DFT results

Compound & Space group & System & Functional & Remark & Result & lab value \\
\hline
Hf2VMo2 & R-3m & - & BLYP & - & N(E) within ~0.2 eV of E$_{F}$ 1.192 states/eV per atom & - \\
Co2Pt3Cu & P4/mmm & - & PET-OMat-S (machine-learned potential) & - & atomic volume 14 Å³/atom & - \\
Ta$_{2}$Mo & P4/mmm, tetragonal & - & HSE06 hybrid DFT & - & N(E) within ~0.2 eV of E$_{F}$ 0.808 states/eV per atom & - \\
TiMoSi & Ima2, orthorhombic & - & r2SCAN meta-GGA & - & N(E) within ~0.4 eV of E$_{F}$ 0.710 states/eV per atom; max. Γ phonon freq. (computed cell) 467.2 cm^-1; Ti$_{2}$Si–Mo$_{2}$Si mixing energy (I4/mcm endmembers as reference) -60.73 meV/atom & - \\
Li$_{2}$V$_{2}$SeS$_{5}$ & P1, triclinic & - & DFT (PBEsol) & doubtful: it relaxed to a cell whose proportions differ from the given one's by over 8% & atomic volume 21 Å³/atom & - \\
MoInZn2 & P4/mmm & - & DFT-LDA & doubtful & average band velocity magnitude at E$_{F}$ 5.810 10⁵ m/s & - \\
Sb3AsS2Se4 & Cm & - & r2SCAN+D3(BJ) & - & lowest optical-branch frequency at the BZ center (negative for an imaginary mode) 45.43 cm^-1 & - \\
LuSc2AlN4 & R3m & - & RS-DDH & - & calculated E$_{gap}$ 1.0 eV & - \\
Hf$_{2}$ZrTi$_{3}$N$_{6}$ & C2/m, monoclinic & - & r2SCAN meta-GGA & - & minimum first-shell distance around Hf 2.223 angstrom; maximum first-shell bond length around hafnium 2.224 angstrom & - \\
zinc tantalate & C2/m, monoclinic & - & RS-DDH & - & calculated direct band gap 6.296 eV & ZnTa2O6 (Pbcn): band gap 4.36 eV \\
Sc3AlN4 & Pm-3m & at 8 GPa & DFT (PBEsol) & without LO-TO splitting & ω$_{max}$(Γ) 583 cm^-1 & - \\
Li2MgTiSe4 & I-4 & - & HSE06 hybrid DFT & - & atomic volume 25 Å³/atom & - \\
Mn$_{3}$PtN & P-4m2, tetragonal & - & PBEsol+DMFT & - & maximum dynamically screened moment of a d shell in the paramagnetic state 3.076 Bohr magnetons; largest unscreened (instantaneous) d-shell local moment 3.357 Bohr magnetons & - \\
CdMg$_{2}$O$_{3}$ & P3m1, trigonal & - & r2SCAN meta-GGA & - & length of lattice vector a 3.315 angstrom; c-axis length 8.343 angstrom; calculated density 4.370 g/cm3; mean nearest-neighbour distance 1.998 angstrom; average distance between O and its 4 nearest neighbours 2.054 angstrom & - \\
ZnTaVO$_{6}$ & P1, triclinic & - & HSE06 hybrid DFT & doubtful & CBM effective mass 4.39 m₀ & - \\
Sc$_{3}$VO$_{4}$Cl$_{4}$ & Fmm2, orthorhombic & - & BEEF-vdW & - & atomic volume 19 Å³/atom & - \\